Calculations on a Ga atom (bonded to 4 O; 2.54 Å from the defect) at an O vacancy (charge +2; the missing O was bonded to 1 In and 2 Ga; nearest metals Ga at 2.1 Å, Ga at 2.3 Å, Ga at 2.5 Å, In at 2.9 Å and Ga at 2.9 Å) in non-crystalline In–Ga–Zn oxide with [In]:[Ga]:[Zn] = 1:4:1 with r2SCAN meta-GGA (remark: such values missed their lab check; a learned potential made the glass; the sign means little, as η is near 1) yield a quadrupole coupling C_Q of ⁷¹Ga of -7.1 MHz and a field-gradient asymmetry η of 0.96.